Computed values

1. Ni8 Si2 Zn1 [Immm]: PBEsol formation energy -0.38 eV/atom
2. La4 Mn1 O1 Se6 [P63mc], Hf incorporated on the La sublattice (HfLa) (site 1 of 2), 1/8 substitution: MN15 (remark: doubtful) computed gap between filled and empty levels 1.603 eV
3. oP10-chromium tetraboride(001) slab, 5.7 Å thick film: BEEF-vdW (remark: doubtful: it includes the strain energy of another functional's geometry) surface energy 3.31 J/m2
4. Mg4 Pd2 Sn5 [P2/m], neutral Sn vacancy (VSn) (site 2 of 3), relative to the pure elements, supercell of 33 atoms: AM05 (remark: doubtful: it includes the strain energy of another functional's geometry) formation energy 0.88 eV
5. Ba1 Rh2 Zn2 [I4/mmm], neutral Rh self-interstitial (Rh_i), cell size N_atoms = 25: PBEsol largest shift of a host atom 0.458 Å
6. Co5CuAl6 [Cmmm]: PBEsol (remark: without LO-TO splitting) highest zone-center phonon frequency 378 cm-1
7. Ni1 O8 Pt3 [R-3m], isolated sheet, 1-layer slab: r²SCAN+rVV10 hole mass (harmonic mean over directions) 3.627 m_e
8. O8 Sr1 Ti4 [R-3m], Mn incorporated on the Ti sublattice (MnTi) (site 1 of 2), 1/8 substitution: HSE06 (remark: doubtful: the cells may be in different spin or electronic states, so their differences needn't come from the stated change) substitution energy 0.93 eV
9. Ta3Al2C [P4132], (001) surface, 7.0 Å film: MS1 (remark: doubtful: it includes the strain energy of another functional's geometry) surface energy 2.90 J/m2
10. MgYRh [Pnma]: r²SCAN lattice constant a 7.055 Å, lattice constant b 4.100 Å, lattice constant c 8.529 Å
11. Al2 Cu3 Ti5 [P3m1], neutral Cu vacancy (VCu) (site 3 of 3), relative to the pure elements, supercell of 40 atoms: PBEsol formation energy 1.36 eV
12. ScBr2I [C2/m], sheet, 1 layer: rVV10 electron affinity 4.32 eV
13. As1 La2 Se1(001) slab [I41/amd], 12.1 Å thick film: PBEsol density of states within about 0.2 eV of the Fermi level 0.401 states/eV per atom
14. ordered In0.5Ga0.5Te, Ni incorporated on the In sublattice (NiIn) in a sheet, 1/9 substitution: PBEsol (remark: doubtful: the moment doesn't fit the electron count, so bands are partly filled on this k-mesh) net spin moment of the cell 1.476 μB, largest spin moment on one atom 0.600 μB
15. Mo1 Nb1 S3 Se1 [Pm], isolated sheet, 1-layer slab: r²SCAN+D3(BJ) cleavage energy 0.49 J/m2
16. ordered In0.6Al0.4P0.6Sb0.4 [Cm], N incorporated on the P sublattice (NP) (site 3 of 3), 1/9 substitution: r²SCAN computed widest gap near the Fermi level 0.333 eV, computed gap between filled and empty levels 0.333 eV
17. Ag1 Fr1 S1 [Cmcm]: HSE06 computed band gap 2.65 eV
18. TiRuFeGe [F-43m], (110) surface, 4.2 Å film: PET-OMat-S (machine-learned potential) surface energy 2.01 J/m2
19. Co2 Ru1 Ta1(100) slab [I4/mmm], 3.7 Å thick film: PBEsol net magnetic moment 0.23 μB/atom
20. Al2 C2 Hf3 Ta1 [P3m1], Sc incorporated on the Hf sublattice (ScHf) (site 2 of 3), 1/12 substitution: PET-MAD-S 1.6 (machine-learned potential) substitution energy 0.40 eV
21. ordered Sr2PCl0.5Br0.5 [P2/m]: PBEsol (remark: doubtful) hole mass (harmonic mean over directions) 0.714 m_e
22. InGaSb2 [Pmc21], (110) surface, 3.9 Å film: LDA (remark: doubtful: it includes the strain energy of another functional's geometry) surface energy 0.45 J/m2
23. Bi1 Cs1 K1 La1 Se4 [P2/m]: WC energy of mixing from Cs2LaBiSe4 and K2LaBiSe4 in the P2/m structure 19.06 meV/atom
24. Ba2 In1 Pd4 Sn3 [P-4m2], neutral Pd vacancy (VPd) (site 2 of 3), relative to the pure elements, supercell of 30 atoms: HSE06 (remark: doubtful: it includes the strain energy of another functional's geometry) formation energy 1.53 eV
25. ordered Mo0.5W0.5STe [P-6m2], neutral S-on-Te antisite defect (STe), cell size N_atoms = 24: rev-vdW-DF2 mean outward shift of the defect site's first shell of neighbours -0.050 Å, largest shift of a host atom 0.053 Å
26. Ge1 Hg1 Sb2(110) slab [I-42d], 4.5 Å thick film: LDA computed band gap 0.39 eV
27. Fe4 Hf5 Nb1(101) slab [P4/mmm], 9.2 Å thick film: HSE06 (remark: doubtful: it includes the strain energy of another functional's geometry) surface energy 2.03 J/m2
28. Mg3Y3Ir2Zn [P31m], neutral Y vacancy, 27-atom cell: PBEsol density of states within about 0.4 eV of the Fermi level 0.624 states/eV per atom
29. Au3 C6 K1 N6 Ni1 [P312], B incorporated on the C sublattice (BC), 1/12 substitution: r²SCAN net spin moment of the cell 3 μB, largest spin moment on one atom 1.696 μB
30. Ag2 Na2 Se4 Th1(001) slab [C2/m], 20.8 Å thick film: PBEsol electron affinity 2.67 eV
31. TiIr2Ga [I4/mmm], neutral Ir-on-Ga antisite, 32-atom cell: r²SCAN density of states within about 0.4 eV of the Fermi level 0.315 states/eV per atom
32. ZrTi2SnSe8, neutral Ti vacancy in a sheet, 24-atom cell, from the pure elements: PET-OMat-S (machine-learned potential) formation energy 4.22 eV